r2SCAN+U gives FeMgF6 [P4_2nm] (element: Li) an average Li binding energy at interstitial sites of 6.82 eV atom⁻¹, an average Li intercalation voltage of 6.82 V, a relative volume change on filling with lithium of -0.5 %, an inserted Li per f.u. of 1 and an E_hull of the Li-filled phase (that phase excluded from the hull) of -11 meV per atom.